Simulation summary

When BH2 adsorbed on Ru(0001) precovered with 1.3 hfac per nm² (1.59 nm² cell, hfac: hexafluoroacetylacetonate) is calculated with rev-vdW-DF2, the shortest B–Ru bond length between adsorbate and surface is 2.07 Å, the shortest H–Ru bond length between adsorbate and surface is 1.85 Å and the length of the longest B-H bond within the adsorbed species is 1.32 Å.

We ran r2SCAN+rVV10 on a 6-atom Pt cluster on bare RuAl(110) (unreacted with the surface) (remark: this method missed its lab check; a larger cell may hold a lower, longer shape; the program warned about an electronic state; the slab's magnetism may be an artefact) and found that its energy difference between heaped or upright and flat-lying structures (former minus latter) is 1.20 eV.

We ran r2SCAN on titanium interstitial migration in ZrC (zirconium carbide) [Fm-3m] (remark: not checked against measurements) and found that its 3D migration barrier is 1.87 eV and its solution energy at the highest saddle point, relative to bulk Ti is 7.76 eV.

We ran r2SCAN on HSE06 geometries on the complex formed by lanthanum replacing hafnium and magnesium replacing hafnium in HfO2 (hafnium oxide) [Pca21] (charge 0, spin 1/2, about C1 symmetry, nucleus: Hf with 7 O at 2.03 to 2.26 Å, 2.11 Å from the atom with the most spin) (remark: the electron may be partly the host's own) and found that its net spin within the atom's Voronoi cell is -0.016 electrons.